DFT results

| Compound | Symmetry | Method | Remark | Enthalpy of formation [eV per atom] |
|---|---|---|---|---|
| ZrHfCa<sub>2</sub>Ge<sub>2</sub>O<sub>10</sub> | P-1 | r²SCAN | - | -3.0 |
| TaSiGe | P3212 | GGA-PBEsol | - | -0.4 |
| Al<sub>3</sub>P<sub>2</sub>As | P-4m2 | r²SCAN | - | -0.7 |
| AuKS<sub>2</sub> | Pmmm | GGA-PBEsol | - | -0.6 |
| Ga<sub>2</sub>AlNAs<sub>2</sub> | Imm2 | GGA-PBEsol | - | -0.3 |
| SbB<sub>3</sub>O<sub>6</sub> | C2 | GGA-PBEsol | - | -2.2 |
| SnPt<sub>2</sub>Au | P4/mmm | r²SCAN | - | -0.2 |
| W3NbGeSi7 | P4mm | HSE | doubtful: it includes the strain energy of another functional's geometry | -0.4 |
| TiGeSi | C2/m | OFR2 | doubtful: it includes the strain energy of another functional's geometry | -0.3 |
| HgAg<sub>2</sub>SiSe<sub>3</sub>Te | Cm | r2SCAN+rVV10 | doubtful: it includes the strain energy of another functional's geometry | -0.2 |
| NbGaO<sub>4</sub> | C2/m | HSE | doubtful: it includes the strain energy of another functional's geometry | -2.5 |
| CdAsS<sub>2</sub>Br | C2/m | r2SCAN+rVV10+SOC | - | -0.6 |
| SnBaLi<sub>2</sub>O<sub>4</sub> | I-42m | MACE-MPA-0+D3(BJ) (machine-learned potential) | - | -2.2 |
| Ga<sub>3</sub>AlFe<sub>4</sub>Ge<sub>4</sub> | I4mm | HSE | - | 0.2 |
| CuPt<sub>5</sub>Mg<sub>2</sub> | I4/mmm | r²SCAN | - | -0.6 |
| MgPbTi2O6 | Pmm2 | r²SCAN | - | -2.8 |